First-principles data

Within r2SCAN meta-GGA, the I2 stacking fault on (0001) in hexagonal BeO in P63mc (in-plane biaxial strain of +2% (positive = tensile)) is found to have an excess volume per unit fault area, ΔV/A of 0.021 Å and an electron potential-energy step across the fault, towards the cation face of -0.333 eV. The coherent twin boundary on (111) in cubic ZnTe in F-43m (rotational twin, free-hole concentration 2×10²⁰ cm⁻³) was studied in r2SCAN meta-GGA, where its excess volume per unit fault area, ΔV/A equals 0.021 Å. Within r2SCAN meta-GGA, the I2 stacking fault on (0001) in hexagonal Ti in P63/mmc (remark: rough) is found to have an excess volume per unit fault area, ΔV/A of 0.08 Å. The intrinsic stacking fault on (111) in Ag in Fm-3m (under 3% compressive strain along the plane's normal, counting the work against that constant stress) was studied in r2SCAN meta-GGA (remark: rough), where its excess volume per unit fault area, ΔV/A equals 0.02 Å.